Calculated properties

compound, system, functional, remark, Eb/n relative to isolated gas-phase atoms (positive = bound) [eV]
4-atom Nb cluster on α-cristobalite SiO2(101) at 4.9 F nm⁻², "most favorable adsorption geometry found, cluster unreacted with the surface", DFT (PBEsol), the same calculation in r2SCAN+rVV10 missed its lab check; rests on an intact structure that is metastable against reacting with the surface; the program warned about an electronic state, 4.44